First-principles data

formula	space group	system	method	remark	surface energy γ [J/m2]
HfAu4Ga(1 0 0) surface	Cmmm	9.8 Å thick layer	HSE12s	doubtful: it includes the strain energy of another functional's geometry	1.06
FePd3(1 0 0) surface	I4/mmm	3.8 Å thick layer	MEAM (force field)	-	1.89